Task: estimate the LAK on r2SCAN geometries result for an O atom (bonded to 1 In, 1 Ga and 1 Zn; 2.86 Å from the defect) at interstitial H (charge -1; as a hydroxyl; nearest metals Ga at 2.4 Å, Ga at 2.5 Å, Zn at 2.5 Å, Ga at 2.8 Å and In at 2.8 Å) in a-InGaZnO$_4$ (cooling rate 3 K/ps) (remark: such values missed their lab check; a learned potential made the glass; the structure isn't a minimum in HSE06; metals trap two of the electrons, and in HSE06 such forms are almost never as stable as charge +1; includes a lasting rearrangement of the glass).
Answer: quadrupole coupling C_Q of ¹⁷O 4.47 MHz